Relaxed structures from a DFT study of Si on Al's site in Al4Sb3As (P-43m)

They can include metastable forms and reference structures, such as a clean host or a free molecule. Learned potentials proposed many of the starting structures, and made any amorphous part.

A periodic cell (Al23As6Sb18Si, charge +1), relaxed in r2SCAN+rVV10:
48
Lattice="-6.0351 -6.0351 6.0351 -6.0351 6.0351 6.0351 -6.0351 0 -12.0703" pbc="T T T"
Al -7.471 -1.434 -10.595
Sb -9.068 -0.024 -9.029
Al -7.48 1.401 -7.472
As -12.018 -5.983 -5.983
Sb -9.075 -3.059 -6.031
As -6.044 -0.018 -6.011
Sb -9.042 3.008 -6.048
Si -10.604 -4.569 -4.572
Al -7.488 -1.469 -4.557
Al -10.623 1.445 -4.589
Al -4.598 1.449 -4.562
Sb -12.07 -3.057 -3.046
Sb -9.048 0.008 -3.018
Sb -3.007 0.003 -2.997
Sb -12.077 3.011 -3.006
Al -10.59 -1.469 -1.462
Al -13.511 1.401 -1.458
Al -16.631 -1.434 -1.439
Al -4.587 -1.436 -1.436
Al -7.475 1.456 -1.439
Al -10.651 4.593 -1.442
Sb -9.058 -3.033 0.012
As -12.051 -0.018 -0.025
As -6.036 0.01 0.009
Sb -9.041 3.046 -0.014
Al -13.508 -1.448 1.407
Al -7.482 -1.445 1.44
Al -10.608 1.452 1.421
Al -7.478 4.61 1.446
Al -4.599 1.452 1.475
Sb -12.087 -2.996 3.021
Sb -6.035 -3.028 2.999
Sb -15.112 0.007 2.981
Sb -9.049 0.005 3.006
Sb -12.048 3.01 3.014
Sb -6.043 3.048 3.034
Al -7.475 -4.556 4.6
Al -4.631 -1.462 4.597
Al -10.625 -1.434 4.58
Al -13.514 1.472 4.581
Al -7.487 1.458 4.581
Sb -9.076 -3.024 6.034
As -12.073 0.011 6.019
As -6.039 0.012 6.031
Sb -9.032 3.043 6.033
Al -7.479 -1.461 7.435
Al -10.606 1.453 7.462
Sb -9.038 -0.022 9.029

A periodic cell (Al23As6Sb18Si, charge -1), relaxed in r2SCAN+rVV10 with forces of up to 0.28 eV/Å left:
48
Lattice="-6.0351 -6.0351 6.0351 -6.0351 6.0351 6.0351 -6.0351 0 -12.0703" pbc="T T T"
Sb -9.042 -0.045 -9.047
Al -7.456 1.467 -7.524
Al -10.613 -1.471 -7.442
Sb -9.052 3.012 -6.053
As -12.07 -0.002 -6.031
As -6.013 0.075 -6.048
Sb -9.02 -2.976 -5.943
Si -10.668 -4.556 -4.631
Al -13.477 -1.458 -4.574
Al -7.418 -1.397 -4.588
Al -10.617 1.443 -4.576
Al -4.583 1.506 -4.596
Sb -11.977 -2.973 -2.983
Sb -6.038 -3.007 -3.009
Sb -15.074 -0.021 -3.003
Sb -9.046 -0.011 -3.014
Sb -3.044 -0.01 -3.042
Sb -12.096 3.013 -3.008
Al -7.488 1.468 -1.458
Al -10.648 4.655 -1.491
Al -10.598 -1.421 -1.382
Al -4.593 -1.447 -1.441
Al -13.541 1.462 -1.398
Sb -9.08 3.049 -0.052
Sb -9.007 -3.004 0.015
As -12.066 0.044 0.024
As -6.03 0.015 -0.015
Al -13.551 -1.402 1.43
Al -4.575 1.412 1.441
Al -7.498 4.56 1.441
Al -7.442 -1.437 1.47
Al -10.623 1.492 1.452
Sb -12.092 -2.978 3.011
Sb -6.025 -3.049 3.044
Sb -9.055 0.003 3.012
Sb -15.107 0.106 2.989
Sb -6.048 2.972 2.983
Al -4.617 4.538 4.541
Al -7.484 -4.667 4.582
Al -10.595 -1.469 4.608
Al -7.482 1.44 4.593
Al -13.496 1.453 4.6
Sb -9.013 -3.045 6.043
Sb -9.098 2.972 6.03
As -6.08 5.904 5.967
As -12.072 -0.05 6.051
Al -7.519 4.531 7.441
Al -10.634 1.394 7.491

A periodic cell (Al23As6Sb18Si, atomic moments summing to 0.4 μB), relaxed in r2SCAN+rVV10 with forces of up to 0.19 eV/Å left:
48
Lattice="-6.0351 -6.0351 6.0351 -6.0351 6.0351 6.0351 -6.0351 0 -12.0703" pbc="T T T"
Sb -9.057 -0.033 -9.04
Al -7.468 1.429 -7.499
Sb -9.049 3.01 -6.054
Sb -9.049 -3.018 -5.993
As -6.032 0.024 -6.026
As -12.055 6.019 -6.031
Si -10.618 -4.559 -4.58
Al -7.457 -1.439 -4.57
Al -10.622 1.444 -4.585
Al -4.592 1.473 -4.577
Sb -12.029 -3.012 -3.016
Sb -15.077 -0.024 -3.024
Sb -9.047 0 -3.017
Sb -3.023 -0.005 -3.02
Sb -12.091 3.011 -3.01
Al -10.654 4.618 -1.464
Al -10.592 -1.449 -1.427
Al -4.588 -1.443 -1.439
Al -13.529 1.423 -1.43
Al -7.48 1.461 -1.448
Sb -9.037 -3.022 0.012
As -12.054 0.007 -0.004
As -6.033 0.012 -0.003
Sb -9.059 3.048 -0.032
Al -13.527 -1.429 1.413
Al -10.615 1.469 1.435
Al -7.486 4.586 1.443
Al -7.464 -1.442 1.452
Al -4.592 1.438 1.461
Sb -12.09 -2.987 3.015
Sb -6.032 -3.041 3.017
Sb -15.099 0.042 2.996
Sb -9.053 0.004 3.009
Sb -12.058 3.017 3.02
Sb -6.045 3.017 3.015
Al -7.479 -4.61 4.593
Al -4.609 -1.466 4.609
Al -10.613 -1.449 4.593
Al -13.504 1.464 4.591
Al -7.485 1.45 4.585
Al -4.592 4.58 4.578
Sb -9.049 -3.035 6.036
As -12.074 -0.014 6.034
As -6.039 0.006 6.033
Sb -9.059 3.011 6.031
Al -7.464 -1.46 7.461
Al -10.617 1.426 7.474
Al -7.49 4.577 7.472

A periodic cell (Al23As6Sb18Si, charge -1), relaxed in r2SCAN+rVV10 with forces of up to 0.13 eV/Å left:
48
Lattice="-6.0351 -6.0351 6.0351 -6.0351 6.0351 6.0351 -6.0351 0 -12.0703" pbc="T T T"
Al -7.475 -1.44 -10.591
Sb -9.031 0.01 -9.013
Al -7.382 1.534 -7.56
Sb -9.023 2.972 -6.052
Sb -9.118 -2.994 -5.974
As -6.075 0.007 -6.022
Al -10.602 1.431 -4.599
Al -4.603 1.441 -4.573
Al -13.439 -1.507 -4.504
Al -7.522 -1.416 -4.535
Sb -11.858 -3.124 -3.151
Sb -6.033 -2.998 -3.015
Sb -3.011 0.018 -2.99
Sb -12.059 3.003 -3.025
Sb -9.086 0.011 -2.949
Al -10.747 -1.461 -1.458
Al -7.509 -4.527 -1.435
Al -16.597 -1.423 -1.422
Al -4.593 -1.433 -1.432
Al -13.575 1.487 -1.429
Al -7.487 1.474 -1.432
Al -10.674 4.598 -1.433
Sb -9.101 -2.983 0.012
As -12.115 0.032 0.023
As -6.054 0.002 0.013
Sb -9.059 3.051 0.014
Si -15.796 0.534 0.562
Al -10.635 1.454 1.444
Al -13.599 -1.408 1.461
Al -7.512 -1.441 1.463
Al -4.585 1.425 1.463
Al -7.475 4.588 1.48
Sb -12.089 -3.004 3.013
Sb -6.03 -3.006 3.009
Sb -9.073 0.015 3.039
Sb -6.004 3.017 3.028
Sb -15.156 0.05 3.061
Al -7.487 -4.539 4.605
Al -10.64 -1.457 4.605
Al -4.616 -1.421 4.605
Al -7.483 1.469 4.593
As -12.103 0.017 6.032
Sb -9.054 3.038 6.046
As -6.066 6.018 6.014
Sb -9.058 -2.999 6.079
As -6.064 0.01 6.05
Al -10.62 1.44 7.474
Sb -9.03 0.001 9.016

A periodic cell (Al47As12Sb36Si, atomic moments summing to 0.4 μB), relaxed in r2SCAN+rVV10:
96
Lattice="6.0351 12.0703 6.0351 6.0351 6.0351 -12.0703 -6.0351 12.0703 -6.0351" pbc="T T T"
Al 1.427 16.684 -13.537
Sb 3.034 9.042 -12.068
As 0.011 12.071 -12.067
Sb -3.013 15.086 -12.066
Sb 3.013 15.111 -12.09
As -0.003 18.103 -12.056
Sb 3.023 21.128 -12.058
Al 4.607 10.616 -10.629
Al 1.454 13.529 -10.628
Al -1.453 16.657 -10.611
Al 4.588 16.663 -10.626
Al 1.449 19.558 -10.619
Al 4.593 22.701 -10.613
Sb 3.028 6.029 -9.056
Sb 3.034 12.065 -9.06
Sb 6.031 15.087 -9.052
Sb 3.019 18.102 -9.052
Sb 6.033 27.153 -9.052
Sb 0.006 9.05 -9.049
Sb 6.076 9.066 -9.024
Sb -3.021 12.065 -9.042
Sb -0.005 15.078 -9.039
Sb 6.041 21.123 -9.045
Sb 3.018 24.145 -9.047
Al 4.602 7.473 -7.488
Al 1.46 10.622 -7.489
Al 7.495 10.651 -7.452
Al -1.452 13.508 -7.469
Al 4.59 13.518 -7.48
Al 1.448 16.657 -7.485
Al 7.478 16.66 -7.483
Al 4.587 19.556 -7.482
Al 1.449 22.696 -7.483
Al 7.493 22.692 -7.476
Al 4.592 25.588 -7.477
As 0.004 6.036 -6.024
Sb 3.032 9.044 -6.042
As 0.015 12.068 -6.039
As 6.028 12.082 -6.013
Sb -2.989 15.101 -5.996
Sb 3.021 15.088 -6.036
Sb 9.036 15.073 -6.037
As 0.021 18.117 -6.042
As 6.036 18.107 -6.032
Sb 3.031 21.135 -6.033
Al 1.444 7.494 -4.583
Al -1.465 10.648 -4.609
Al 4.586 10.622 -4.587
Al 1.454 13.522 -4.588
Al 7.471 13.527 -4.573
Si -4.612 13.556 -4.613
Al 10.606 16.629 -4.597
Al -1.417 16.685 -4.575
Al 4.589 16.661 -4.586
Al 1.462 19.562 -4.6
Al 7.488 19.554 -4.587
Al 4.596 22.703 -4.582
Sb 0.003 3.006 -3.002
Sb -3.013 6.032 -3.014
Sb 3.011 6.031 -3.001
Sb -0.019 9.075 -3.022
Sb 6.035 9.052 -3.015
Sb -3.044 12.124 -3.045
Sb 3.018 12.067 -3.015
Sb 0.013 15.091 -3.014
Sb 6.037 15.1 -3.004
Sb -3.015 18.106 -3.014
Sb 3.023 18.11 -3.017
Sb -0.002 21.107 -3.035
Al -1.451 7.494 -1.451
Al 1.438 22.663 -1.465
Al 1.441 4.581 -1.43
Al 4.591 7.484 -1.446
Al 1.443 10.627 -1.448
Al -1.445 13.542 -1.446
Al 4.589 13.521 -1.449
Al 1.457 16.665 -1.444
Al 7.488 16.668 -1.439
Al -1.446 19.558 -1.447
Al 4.594 19.553 -1.445
As 0 6.043 0
Sb 3.018 9.052 -0.004
As -0.002 12.074 -0.001
As 6.039 12.072 0.001
Sb 3.025 15.089 0.006
As 0.004 18.106 0.003
Sb 3.019 21.118 -0.002
As -0.017 24.07 -0.018
Al 1.45 7.488 1.449
Al 4.588 10.625 1.442
Al 1.448 13.524 1.446
Al 1.451 19.555 1.45
Al 7.485 13.52 1.451
Al 4.596 16.657 1.457
Sb 3.015 12.064 3.015
Al 4.591 13.495 4.59

A periodic cell (Al47As12Sb36Si, charge +1), relaxed in r2SCAN+rVV10:
96
Lattice="6.0351 12.0703 6.0351 6.0351 6.0351 -12.0703 -6.0351 12.0703 -6.0351" pbc="T T T"
Al 1.412 16.65 -13.512
As 0 12.067 -12.066
Sb 3.018 15.102 -12.076
As -0.005 18.097 -12.053
Sb 3.013 21.115 -12.059
Al 4.585 10.621 -10.659
Al 1.449 13.515 -10.62
Al -1.458 16.642 -10.613
Al 4.588 16.662 -10.618
Al 1.446 19.546 -10.608
Al 4.589 22.692 -10.619
Sb 6.048 9.022 -9.082
Sb 3.038 12.061 -9.054
Sb 6.038 15.093 -9.051
Sb 6.029 21.116 -9.055
Sb 3.014 24.134 -9.054
Sb -0.006 15.083 -9.033
Sb 3.015 18.099 -9.047
Sb -0.002 21.116 -9.048
Sb 6.032 27.14 -9.049
Al 4.586 7.444 -7.481
Al 1.458 10.607 -7.494
Al 7.512 10.618 -7.486
Al -1.446 13.479 -7.484
Al 4.597 13.518 -7.484
Al 1.448 16.655 -7.47
Al 7.485 16.662 -7.479
Al 4.584 19.549 -7.481
Al 1.447 22.687 -7.482
Al 7.47 22.693 -7.49
Al 4.579 25.575 -7.478
As 0.004 6.031 -6.035
Sb 3.038 9.048 -6.041
As -5.989 12.114 -5.989
As 0.018 12.061 -6.041
As 6.047 12.059 -6.048
Sb -3.047 15.058 -6.023
Sb 3.023 15.082 -6.037
Sb 9.072 15.105 -6.038
As -0.013 18.094 -6.023
As 6.032 18.1 -6.035
Sb 3.01 21.112 -6.035
Sb 9.035 21.123 -6.038
Al 1.45 7.48 -4.586
Al -1.443 10.616 -4.623
Al 4.6 10.62 -4.587
Si -4.57 13.527 -4.57
Al 1.462 13.511 -4.59
Al 7.499 13.52 -4.594
Al -1.452 16.653 -4.559
Al 4.588 16.652 -4.587
Al 10.629 16.661 -4.553
Al 7.473 19.547 -4.59
Al 1.441 19.555 -4.571
Al 4.588 22.678 -4.596
Sb 3.017 6.025 -2.998
Sb -0.006 9.068 -3.018
Sb -3.044 12.073 -3.043
Sb 3.024 12.064 -3.021
Sb 0.012 15.08 -3.022
Sb 6.035 15.077 -3.025
Sb 3.016 18.099 -3.021
Sb 9.037 18.101 -3.016
Sb -0.003 21.14 -2.999
Sb 6.033 21.116 -3.02
Sb 3.02 24.135 -3.033
Al 1.411 4.587 -1.45
Al -1.459 7.486 -1.459
Al 4.589 13.514 -1.451
Al 4.592 19.54 -1.455
Al 4.586 7.482 -1.438
Al 1.453 10.627 -1.447
Al -1.448 13.54 -1.448
Al 7.475 16.643 -1.447
Al 1.451 16.657 -1.446
Al -1.441 19.555 -1.44
Al 1.482 22.697 -1.44
As -0.003 6.047 -0.003
Sb 3.019 9.058 0.003
As -0.007 12.069 -0.007
As 6.035 12.065 -0.004
Sb 3.015 15.081 -0.006
Sb 9.05 15.081 -0.002
As 0 18.099 0
Sb 3.022 21.105 -0.003
Al 1.447 7.495 1.447
Al 4.591 10.627 1.45
Al 7.48 13.512 1.439
Al 4.58 16.658 1.436
Al 1.447 19.542 1.448
Al 1.452 13.518 1.452
Sb 3.016 6.048 3.016
Sb 3.03 12.069 3.03
Sb 6.033 15.088 3
Sb 3.015 18.097 3.015
Al 4.59 13.55 4.59

A periodic cell (Al23As6Sb18Si, charge +1), relaxed in HSE06:
48
Lattice="-6.0351 -6.0351 6.0351 -6.0351 6.0351 6.0351 -6.0351 0 -12.0703" pbc="T T T"
Al -7.475 -1.437 -10.591
Sb -9.068 -0.023 -9.029
Al -7.483 1.403 -7.475
As -12.018 -5.983 -5.983
Sb -9.075 -3.059 -6.032
As -6.044 -0.018 -6.011
Sb -9.042 3.009 -6.049
Si -10.6 -4.566 -4.568
Al -7.491 -1.472 -4.553
Al -10.619 1.447 -4.586
Al -4.594 1.452 -4.559
Sb -12.07 -3.057 -3.046
Sb -9.048 0.009 -3.017
Sb -3.007 0.004 -2.996
Sb -12.077 3.011 -3.006
Al -10.587 -1.472 -1.465
Al -13.514 1.404 -1.461
Al -16.627 -1.437 -1.443
Al -4.584 -1.439 -1.44
Al -7.478 1.459 -1.443
Al -10.647 4.59 -1.446
Sb -9.058 -3.032 0.011
As -12.051 -0.018 -0.025
As -6.036 0.01 0.009
Sb -9.041 3.047 -0.014
Al -13.512 -1.451 1.411
Al -7.486 -1.448 1.443
Al -10.604 1.454 1.424
Al -7.482 4.607 1.45
Al -4.596 1.455 1.478
Sb -12.087 -2.996 3.022
Sb -6.035 -3.028 2.999
Sb -15.112 0.007 2.981
Sb -9.049 0.005 3.006
Sb -12.047 3.01 3.014
Sb -6.043 3.048 3.034
Al -7.478 -4.554 4.597
Al -4.627 -1.466 4.593
Al -10.621 -1.437 4.577
Al -13.518 1.474 4.577
Al -7.49 1.46 4.578
Sb -9.076 -3.023 6.034
As -12.073 0.011 6.019
As -6.039 0.012 6.031
Sb -9.032 3.044 6.033
Al -7.482 -1.464 7.439
Al -10.603 1.456 7.466
Sb -9.038 -0.021 9.029

A periodic cell (Al23As6Sb18Si, net moment 1 μB), relaxed in HSE06 with forces of up to 0.13 eV/Å left:
48
Lattice="-6.0351 -6.0351 6.0351 -6.0351 6.0351 6.0351 -6.0351 0 -12.0703" pbc="T T T"
Sb -9.057 -0.032 -9.04
Al -7.472 1.432 -7.502
Sb -9.049 3.01 -6.054
Sb -9.049 -3.018 -5.993
As -6.032 0.024 -6.026
As -12.056 6.019 -6.031
Si -10.615 -4.557 -4.577
Al -7.461 -1.442 -4.566
Al -10.618 1.447 -4.582
Al -4.588 1.475 -4.574
Sb -12.029 -3.012 -3.016
Sb -15.077 -0.023 -3.024
Sb -9.047 0 -3.017
Sb -3.023 -0.005 -3.02
Sb -12.091 3.011 -3.009
Al -7.484 1.463 -1.451
Al -10.65 4.614 -1.468
Al -10.588 -1.452 -1.431
Al -4.585 -1.446 -1.442
Al -13.532 1.426 -1.434
Sb -9.037 -3.022 0.012
As -12.054 0.007 -0.004
As -6.033 0.011 -0.003
Sb -9.059 3.048 -0.033
Al -13.53 -1.432 1.416
Al -10.611 1.472 1.438
Al -7.489 4.583 1.447
Al -7.468 -1.445 1.455
Al -4.589 1.44 1.464
Sb -12.09 -2.987 3.015
Sb -6.032 -3.041 3.017
Sb -15.099 0.043 2.996
Sb -9.053 0.004 3.009
Sb -12.058 3.017 3.021
Sb -6.044 3.017 3.015
Al -7.482 -4.608 4.589
Al -10.61 -1.452 4.589
Al -4.605 -1.469 4.605
Al -13.508 1.466 4.588
Al -7.488 1.453 4.581
Al -4.589 4.577 4.574
Sb -9.048 -3.034 6.036
As -12.074 -0.014 6.034
As -6.039 0.006 6.033
Sb -9.059 3.012 6.031
Al -7.468 -1.463 7.464
Al -10.613 1.429 7.477
Al -7.494 4.574 7.475

A periodic cell (Al23As6Sb18Si, charge -1), relaxed in HSE06 with forces of up to 0.20 eV/Å left:
48
Lattice="-6.0351 -6.0351 6.0351 -6.0351 6.0351 6.0351 -6.0351 0 -12.0703" pbc="T T T"
Sb -9.039 -0.033 -9.049
Al -7.453 1.473 -7.523
Al -10.602 -1.47 -7.449
Sb -9.049 3.016 -6.054
As -12.068 -0.003 -6.031
As -6.007 0.069 -6.05
Sb -9.012 -2.967 -5.943
Si -10.664 -4.556 -4.629
Al -13.481 -1.463 -4.566
Al -7.422 -1.396 -4.582
Al -10.613 1.451 -4.576
Al -4.579 1.503 -4.596
Sb -11.973 -2.967 -2.977
Sb -6.037 -3.007 -3.008
Sb -15.078 -0.024 -2.998
Sb -9.046 -0.002 -3.014
Sb -3.047 -0.006 -3.044
Sb -12.094 3.015 -3.012
Al -7.49 1.467 -1.46
Al -10.636 4.644 -1.493
Al -4.587 -1.451 -1.448
Al -10.598 -1.415 -1.388
Al -13.545 1.468 -1.404
Sb -9.012 -3.003 0.01
As -12.07 0.046 0.029
As -6.03 0.008 -0.014
Sb -9.075 3.044 -0.041
Al -13.552 -1.404 1.439
Al -4.571 1.418 1.439
Al -7.499 4.563 1.446
Al -7.451 -1.445 1.471
Al -10.62 1.488 1.462
Sb -12.088 -2.983 3.011
Sb -6.025 -3.043 3.046
Sb -9.05 0.002 3.016
Sb -15.105 0.103 2.995
Sb -6.048 2.969 2.978
Al -4.622 4.528 4.539
Al -7.491 -4.663 4.573
Al -10.597 -1.468 4.602
Al -7.484 1.443 4.59
Al -13.501 1.453 4.595
Sb -9.014 -3.041 6.039
Sb -9.103 2.968 6.029
As -6.107 5.885 5.95
As -12.068 -0.042 6.054
Al -7.53 4.522 7.443
Al -10.63 1.399 7.503

A periodic cell (Al23As6Sb18Si, charge +1), relaxed in DD-RSH-CAM:
48
Lattice="-6.0351 -6.0351 6.0351 -6.0351 6.0351 6.0351 -6.0351 0 -12.0703" pbc="T T T"
Al -7.474 -1.436 -10.592
Sb -9.068 -0.023 -9.029
Al -7.483 1.403 -7.475
As -12.018 -5.983 -5.983
Sb -9.075 -3.059 -6.032
As -6.044 -0.018 -6.011
Sb -9.042 3.009 -6.049
Si -10.601 -4.567 -4.569
Al -7.49 -1.471 -4.554
Al -10.62 1.447 -4.587
Al -4.595 1.451 -4.559
Sb -12.07 -3.057 -3.046
Sb -9.048 0.009 -3.018
Sb -3.007 0.004 -2.997
Sb -12.077 3.011 -3.006
Al -10.587 -1.471 -1.464
Al -13.513 1.403 -1.46
Al -16.628 -1.437 -1.442
Al -4.585 -1.439 -1.439
Al -7.478 1.458 -1.442
Al -10.648 4.591 -1.445
Sb -9.058 -3.032 0.011
As -12.051 -0.018 -0.025
As -6.036 0.01 0.009
Sb -9.041 3.047 -0.014
Al -13.511 -1.451 1.41
Al -7.485 -1.447 1.443
Al -10.605 1.454 1.423
Al -7.481 4.607 1.449
Al -4.597 1.454 1.477
Sb -12.087 -2.996 3.022
Sb -6.035 -3.028 2.999
Sb -15.112 0.007 2.981
Sb -9.049 0.005 3.006
Sb -12.047 3.01 3.014
Sb -6.043 3.048 3.034
Al -7.477 -4.555 4.598
Al -4.628 -1.465 4.594
Al -10.622 -1.436 4.578
Al -13.517 1.474 4.578
Al -7.489 1.46 4.578
Sb -9.076 -3.023 6.034
As -12.073 0.011 6.019
As -6.039 0.012 6.031
Sb -9.032 3.044 6.033
Al -7.482 -1.464 7.438
Al -10.604 1.455 7.465
Sb -9.038 -0.021 9.029

A periodic cell (Al23As6Sb18Si, net moment 1 μB), relaxed in DD-RSH-CAM:
48
Lattice="-6.0351 -6.0351 6.0351 -6.0351 6.0351 6.0351 -6.0351 0 -12.0703" pbc="T T T"
Sb -9.057 -0.032 -9.04
Al -7.471 1.431 -7.502
Sb -9.049 3.01 -6.054
Sb -9.049 -3.018 -5.993
As -6.032 0.024 -6.026
As -12.056 6.019 -6.031
Si -10.615 -4.558 -4.577
Al -7.46 -1.441 -4.567
Al -10.619 1.446 -4.582
Al -4.589 1.474 -4.575
Sb -12.029 -3.012 -3.016
Sb -15.077 -0.023 -3.024
Sb -9.047 0 -3.017
Sb -3.023 -0.005 -3.02
Sb -12.091 3.011 -3.009
Al -7.483 1.463 -1.451
Al -10.651 4.615 -1.467
Al -10.589 -1.451 -1.43
Al -4.586 -1.445 -1.442
Al -13.532 1.425 -1.433
Sb -9.037 -3.022 0.012
As -12.054 0.007 -0.004
As -6.033 0.011 -0.003
Sb -9.059 3.048 -0.033
Al -13.53 -1.431 1.416
Al -10.612 1.471 1.437
Al -7.488 4.584 1.446
Al -7.467 -1.445 1.455
Al -4.59 1.439 1.463
Sb -12.09 -2.987 3.015
Sb -6.032 -3.041 3.017
Sb -15.099 0.042 2.996
Sb -9.053 0.004 3.009
Sb -12.058 3.017 3.021
Sb -6.044 3.017 3.015
Al -7.481 -4.609 4.59
Al -10.611 -1.451 4.59
Al -4.606 -1.469 4.606
Al -13.507 1.466 4.589
Al -7.487 1.452 4.582
Al -4.59 4.577 4.575
Sb -9.048 -3.034 6.036
As -12.074 -0.014 6.034
As -6.039 0.006 6.033
Sb -9.059 3.012 6.031
Al -7.467 -1.462 7.463
Al -10.614 1.428 7.476
Al -7.493 4.574 7.474

A periodic cell (Al23As6Sb18Si, charge -1), relaxed in DD-RSH-CAM with forces of up to 0.13 eV/Å left:
48
Lattice="-6.0351 -6.0351 6.0351 -6.0351 6.0351 6.0351 -6.0351 0 -12.0703" pbc="T T T"
Sb -9.04 -0.034 -9.048
Al -7.453 1.471 -7.523
Al -10.605 -1.47 -7.448
Sb -9.048 3.015 -6.053
As -12.068 -0.004 -6.031
As -6.008 0.069 -6.048
Sb -9.017 -2.97 -5.944
Si -10.664 -4.558 -4.63
Al -13.48 -1.462 -4.568
Al -7.423 -1.398 -4.583
Al -10.614 1.449 -4.576
Al -4.58 1.503 -4.595
Sb -11.974 -2.971 -2.982
Sb -6.036 -3.008 -3.008
Sb -15.077 -0.024 -3
Sb -9.046 -0.003 -3.014
Sb -3.045 -0.006 -3.042
Sb -12.094 3.015 -3.01
Al -7.49 1.466 -1.459
Al -10.639 4.645 -1.492
Al -4.589 -1.45 -1.447
Al -10.598 -1.417 -1.388
Al -13.545 1.466 -1.404
Sb -9.012 -3.005 0.011
As -12.069 0.045 0.026
As -6.029 0.01 -0.013
Sb -9.076 3.044 -0.043
Al -13.551 -1.404 1.437
Al -4.572 1.419 1.442
Al -7.499 4.563 1.445
Al -7.45 -1.444 1.47
Al -10.62 1.487 1.459
Sb -12.09 -2.983 3.011
Sb -6.025 -3.043 3.045
Sb -9.051 0.002 3.016
Sb -15.107 0.101 2.992
Sb -6.048 2.972 2.982
Al -4.619 4.532 4.542
Al -7.489 -4.661 4.576
Al -10.598 -1.468 4.602
Al -7.484 1.442 4.591
Al -13.501 1.452 4.594
Sb -9.014 -3.041 6.04
Sb -9.1 2.971 6.029
As -6.102 5.891 5.956
As -12.069 -0.043 6.053
Al -7.527 4.526 7.445
Al -10.63 1.4 7.5
